Computed values

Crystal & Space group & Functional & Result \\
\hline
PbC$_4$O$_4$ (lead(II) squarate) & I4$_1$/amd & r²SCAN & hole effective mass m$_h$* in the (001) plane 0.98 m_e; hole effective mass along [001] 2.5 m_e \\
NaB$_3$H$_8$ (sodium octahydridotriborate) & Pmmn & r2SCAN+rVV10 & hole effective mass along the b axis 1.4 m_e; hole mass along the a-axis 1.9 m_e; hole effective mass along [001] 5.0 m_e \\
K$_3$Zn$_2$F$_7$ & I4/mmm & r²SCAN & hole effective mass m$_h$* in the (001) plane 1.1 m_e \\
defect chalcopyrite mercury indium selenide & - & r2SCAN+rVV10 & hole effective mass m$_h$* in the (001) plane 0.60 m_e; hole effective mass along [001] 0.74 m_e \\
Sb$_2$TeS$_2$ & R3m & r2SCAN+rVV10 & hole effective mass m$_h$* in the (001) plane 0.40 m_e; hole effective mass along [001] 0.34 m_e \\
Ca$_2$MgWO$_6$ (calcium magnesium tungstate) & I4/m & r²SCAN & hole effective mass m$_h$* in the (001) plane 4.0 m_e; hole effective mass along [001] 2.2 m_e \\
C$_{13}$H$_{21}$NO$_3$ & P2$_1$ & r2SCAN+rVV10 & hole effective mass along the b axis 4.1 m_e; hole effective mass at 10° from [101] 15 m_e \\
ZnHfF$_6$ & R$\bar{3}$ & r²SCAN & hole effective mass m$_h$* in the (001) plane 2.5 m_e; hole effective mass along [001] 2.4 m_e \\
K$_4$Bi$_2$O$_5$ & P$\bar{1}$ & r²SCAN & hole effective mass at 4 degrees from the crystallographic a direction 3.3 m_e; hole effective mass at 19° from [110] 36 m_e; hole eff. mass (11° from ab-plane normal) 49 m_e \\
Rb$_2$NaZn$_2$H$_5$C$_4$O$_{14}$ & P2$_1$/c & r2SCAN+rVV10 & hole eff. mass (4° from ab-plane normal) 6.0 m_e; hole effective mass at 4 degrees from the crystallographic a direction 24 m_e; hole effective mass along the b axis 36 m_e \\
Bi$_6$MnTe$_{10}$ & R$\bar{3}$m & r2SCAN+rVV10 & hole effective mass m$_h$* in the (001) plane 0.42 m_e; hole effective mass along [001] 1.2 m_e \\
SrCuSbOSe2 & P21/m & r²SCAN & hole effective mass along the b axis 1.5 m_e; hole effective mass at 11 degrees from the crystallographic a direction 2.8 m_e; hole eff. mass (11° from ab-plane normal) 6.6 m_e \\
NaPrO$_2$ & I4$_1$/amd & r²SCAN & hole effective mass m$_h$* in the (001) plane 0.68 m_e \\
B$_2$CS & I$\bar{4}$2d & r²SCAN & hole effective mass m$_h$* in the (001) plane 0.37 m_e; hole effective mass along [001] 0.36 m_e \\
Zn$_2$Mn$_9$O$_{13}$ & P$\bar{1}$ & r2SCAN+U & hole effective mass at 2° from [1$\bar{1}$0] 0.95 m_e; hole effective mass at 23° from [110] 49 m_e \\
Rb$_5$CuP$_2$ & R$\bar{3}$m & r2SCAN+rVV10 & hole effective mass m$_h$* in the (001) plane 1.7 m_e; hole effective mass along [001] 1.6 m_e \\